First-principles data

HSE06 gives an O vacancy with added H near the interface of Al2O3 on GaN(0001) (2.7 Å into the amorphous Al2O3 from interface 1, the Ga face, (0001), of GaN against Al2O3) (remark: one site in one model; one charge is only metastable; includes a wider rearrangement of the stack; this method missed its lab check) a trap energy E$_{T}$ − E$_{V}$ for the +1/-1 transition, with respect to the GaN valence band of 3.50 eV. HSE06 gives a Ga vacancy near the SiO$_{2}$/GaN(1$\bar{1}$00) interface (at a depth of 0.6 Å in the GaN from interface 2, with 3 N + 1 O as nearest neighbors) (remark: one site in one model; a metastable level; a nearby site is lower; a lower state of another sort isn't counted; not converged with the cell's size; this method missed its lab check) a trap energy E$_{T}$ − E$_{V}$ for the -2/-3 transition, with respect to the GaN valence band of 2.71 eV, an energy from the -2/-3 defect transition level up to the GaN CBM of 0.50 eV, an E$_{t}$ − E$_{v}$ (-2/-3), a-SiO$_{2}$ of 3.98 eV and a (-2/-3) charge transition level below the CBM of amorphous SiO$_{2}$ of 3.49 eV. TASK gives interstitial H near the interface of Al2SiO5 on GaN(0001) (5.0 Å into the amorphous Al2SiO5 from interface 1, the Ga face, (0001), of GaN against Al2SiO5, bonded to 1 O at charge +1, bonded to 1 Si at charge -1) (remark: one site in one model; a metastable level in HSE06; the H stays a proton, with its electrons on the stack's own atoms; the same calculation in HSE06 missed its lab check) a trap energy E$_{T}$ − E$_{V}$ for the 0/-1 transition, with respect to the GaN valence band of 0.66 eV. HISS predicts that an Al vacancy near the interface of pseudomorphic Al$_{0.5}$Ga$_{0.5}$N on GaN(0001) (distance 1.6 Å into the Al$_{0.5}$Ga$_{0.5}$N from interface 1, Ga-face GaN(0001) against Al$_{0.5}$Ga$_{0.5}$N, site coordinated by 4 N) (remark: one site in one model; the defect moves or rebonds away from this site; the same calculation in HSE06 missed its lab check) has a trap energy E$_{T}$ − E$_{V}$ for the +4/+3 transition, with respect to the GaN valence band of 0.42 eV and a trap energy E$_{T}$ − E$_{V}$ for the +3/0 transition, with respect to the GaN valence band of 1.13 eV.